Ti$_{16}$Ga$_8$Ge$_{16}$Si$_8$B (space group Pmm2), no spin / DFT-r2SCAN / volume per atom 15.4 A^3/atom
Fe2Si3 (space group P-3m1) / a calculation of the electrons' pair interaction (RPA screening on LDA's bands) / electron-electron repulsion parameter μ 0.42
Nd$_2$Rh$_4$In$_3$ (space group Cmce), (011) facet / DFT-r2SCAN / specific surface energy 1.39 J m-2
Zr$_2$Co$_2$In (space group P4/mbm), (210) facet / DFT-r2SCAN / specific surface energy 1.95 J m-2